{"compound": "Pbcn HfO2 (110) slab in vacuum (4 cation layers)", "system": "indexed on a 4.9 × 5.7 × 5.2 Å cell, with 3 H2O taken up on each face per 39 Å² cell", "method": "r2SCAN+rVV10", "remark": "not checked against measurements", "total energy referenced to the bulk monoclinic (P21/c) crystal and isolated H2O molecules at T = 0 K [meV per cation]": 42.4, "polymorph energy of the bulk from which the slab was cut, measured from the monoclinic (P21/c) bulk [meV per cation]": 120.4}
{"compound": "Ru_2 on clean α-MoO3(010)", "system": "lowest form found, unreacted with the surface", "method": "r2SCAN+rVV10", "remark": "this method missed its lab check", "energy gain per atom on clustering of isolated adatoms (positive if clustering is favorable) [eV]": 0.56, "adatom detachment energy (one atom, final state an isolated adatom) [eV]": 1.12, "formation energy per atom with respect to bulk metal [eV]": 2.32, "binding energy per atom relative to free atoms (positive = bound) [eV]": 4.35}